Crystal; System; Theory; Remark; Core-level Hf 4f7/2 binding energy (from the vacuum level of the adsorbate-free surface, calibrated to one measured line) [eV]
HfO₂(001) (monoclinic, clean surface); "surface Hf atom (bonded to 5 O, and to Cl of the adsorbate; 0.6 Å below the adsorbate-free surface's top heavy atom) beside intact adsorbed ZrCl4, at a coverage of 0.95/nm²"; r2SCAN ΔSCF on r2SCAN+rVV10 geometries; "its lab check passed, but had no case like this; the surface is metastable, as it has a lower form; partly dissociated, with a bond stretched by over 18%; its calibration, in a metal, may not carry over; a bond of the surface opens; less sure for a transition metal in a compound"; 22.33